{"compound": "gaseous Co(Me-amd)(NH2NH)", "system": "Me-amd: N,N'-dimethylacetamidinate", "method": "r2SCAN-D4//ωB97X-D3(BJ)", "remark": "a ground state's spin is unsure", "energy of the doublet relative to the quartet [kJ/mol]": -26.3}